Simulation summary

GaNiHf (#189) ((0001) in-plane biaxial strain of +3%, no out-of-plane cell relaxation) was studied in r²SCAN, where its density of states within about 0.2 eV of the Fermi level equals 0.300 states/eV per atom, its energy relative to the unstrained cell equals 28.40 meV/atom and its mean in-plane stress, positive in tension equals 9.737 GPa.
Within LAK, SnPb2SrTe3S (#6) (uniaxial [100] strain of +1%) is found to have a mean electron mass of 0.32 m_e.
Ni5USi3 (#123) was studied in PET-OMat-S (machine-learned potential), where its shear modulus (Hill average) equals 66.45 GPa, its Young's modulus (Hill average) equals 176.1 GPa, its elastic constant C11 equals 270.7 GPa, its elastic constant C12 equals 70.50 GPa, its elastic constant C13 equals 152.3 GPa and its elastic constant C33 equals 227.2 GPa.
Within GLLB-SC, AgNCO (P21/m) (at 4.5 GPa) (remark: doubtful) is found to have a hole mass (harmonic mean over directions) of 1.347 m_e.
Within PET-OMat-S (machine-learned potential), Cu2AgSb4 (#166) is found to have an energy of formation of 0.09 eV/atom.
LaCdPSe (R-3m) (on the lattice of LaCdPS) was studied in r²SCAN, where its shear modulus (Hill average) equals 25.52 GPa, its Young's modulus (Hill average) equals 68.55 GPa, its elastic constant C11 equals 106.2 GPa, its elastic constant C12 equals 61.72 GPa and its elastic constant C13 equals 57.28 GPa.
Within HSE06, MgCu5Sn (P4/mmm) is found to have an energy of formation of 0.05 eV/atom.
SnI3Br (#31) was studied in PET-MAD-S 1.6+D3(BJ) (machine-learned potential), where its volume equals 43.7 Å³/atom.
Within MS1, AgC4N3 (#46) (at a pressure of 4 GPa) (remark: doubtful) is found to have a mean electron mass of 2.35 m_e.
Within PBEsol, Cu3SrO4 (#223) is found to have a volume of 11.3 Å³/atom.
RuCrP2 (Pmc21) was studied in SevenNet-0 (machine-learned potential), where its lowest optical phonon at the zone centre (negative if imaginary) equals 90.90 cm⁻¹.
Within LDA, MnCa2O3 (#71) (remark: doubtful: it includes the strain energy of another functional's geometry) is found to have an energy of formation of -2.63 eV/atom.
NbCo6Ni5 (Cmmm) was studied in HSE06, where its net moment equals 1.36 μB/atom.
Within r²SCAN, Ag2PdO (#63) is found to have an energy of formation of -0.18 eV/atom.
Within MACE-MPA-0 (machine-learned potential), MnCoZrSi2 (I-4m2) is found to have a volume of 14.1 Å³/atom.
Within PBEsol+D3(BJ), Ga2B2As3Sb (#156) (biaxially strained by -1% in the (10-10) plane) is found to have a density of states within about 0.2 eV of the Fermi level of 0.171 states/eV per atom.